Computed values

At the HSE06 level, a La vacancy in rhombohedral AlLaO3 (N↑ − N↓ equivalent to 3 μB at q = 0 and 2 μB at q = -1) (remark: the spin is unsure; such values missed their lab check) shows an effective phonon energy ħΩ in charge state 0, along the 0/-1 configuration coordinate of 26 meV, a Franck–Condon energy EFC in final charge state -1, from the ground-state geometry of initial charge state 0 of 1.17 eV, a Huang–Rhys factor on the q = -1 potential energy surface, starting from the q = 0 structure of 32 and an effective phonon energy ħΩ in charge state -1, along the 0/-1 configuration coordinate of 30 meV.